Simulation summary

## Pt3 Rh5 in P4/mmm
PET-OMAD-S (machine-learned potential) results
remark: without LO-TO splitting
top zone-centre optical mode: 238 cm-1